First-principles data

AlLaSn in I4/mmm; WC; calculated band-gap energy 0.0 eV